Computed values

crystal, symmetry, system, method, remark, result
a single Ga adatom on Cu(110), -, -, r2SCAN+rVV10, -, "nearest-neighbour distance to Cu at the saddle point for the most facile hop 2.32 angstrom; adatom height at the transition state of the easiest hop, relative to the clean surface's outermost atom 1.21 angstrom; q_Bader at the saddle point of the easiest hop 0.23 e; absolute Hirshfeld spin moment of the adatom at the saddle point of the easiest hop 0.00 Bohr magnetons"
reaction MoH2Cp2* → MoH2(cyclo[CCHCHCHCH])(Cp)* + H* on Mo(110) precovered with 11.4 O per nm², -, A = 1.75 nm², RPBE//rev-vdW-DF2, "the layer has a lower arrangement that the search missed; the barrier may be far too high, as the path may not begin at the reactant's lowest pose; it binds differently on the clean surface", "transition-state energy relative to that on the clean surface, both referenced to the gas phase 2.40 eV"
isolated Mn atom on a WSe2 monolayer under 1.5% in-plane biaxial tensile strain, -, -, rev-vdW-DF2, the same calculation in r2SCAN+rVV10 missed its lab check on barriers; a closer site of lower spin may have been missed, adatom migration barrier for hopping in the most favorable direction 0.105 eV
cubic Y2O3, Ia-3, "Zr on Y's site next to Zr on Y's site, charge -1, spin 1/2, on the Y site with 6 O at a mean 2.28 Å and the Y site with 6 O at a mean 2.28 Å, about C1 symmetry, nucleus: Zr with 6 O at 2.16 to 2.26 Å, part of the defect and with the most spin", DD-PBE0 on HSE06 geometries, -, Voronoi spin population of the atom 0.457 electrons
chlorinated α-Al2O3(0001) with surface densities of 5.1 nm⁻² terminal Cl and 5.1 nm⁻² bridging OH, -, "reaction O-H* + Ti(OiPr)4 → O-Ti(OiPr)3* + iPrOH (first ligand exchange), surface supercell of 1.37 nm²", rev-vdW-DF2//r2SCAN+rVV10, r2SCAN+rVV10 missed its lab check on barriers; a higher saddle may lie on the way; a lower path may exist; the saddle covers only a later part of the step, energy barrier measured from an intermediate 3.40 eV; transition state energy with respect to the isolated reactants 1.68 eV
atomic H adsorbed on Rh(211) precovered with 11.2 H per nm², -, 1.78 nm² cell, rev-vdW-DF2, -, "d_min(H–Rh), adsorbate H to surface Rh 1.72 angstrom"
otherwise H-terminated Si0.25Ge0.75(001)-(2×1), -, "band of the antisymmetric Si-B stretch of BH2 bonded to two Si (mixed with the motion of the slab's own bonds; one mode per cell) at the reacting site after the step B2H6(g) → BH3* + BH3(g) (at the two atoms of one dimer (bare Si and bare Si)), simulation cell of 2.5 nm²", r2SCAN+rVV10, not checked against measurements; the product may have lower forms, surface-normal component of the infrared intensity per cell 0.0 km/mol
cubic TiSrO3, "Pm-3m, No. 221", molybdenum at the strontium position (Mo_Sr), DD-RSH-CAM, a less sure level; less sure for a partly filled d or f shell, charge-state transition level (+/2+) referenced to the VBM 3.03 eV; charge-state transition level (+/2+) under the CBM 1.23 eV